Calculated properties

Q: What does r2SCAN meta-GGA give for TaCuCo4 (F-43m) (remark: without LO-TO splitting)?
A: The top optical phonon is 402 cm-1.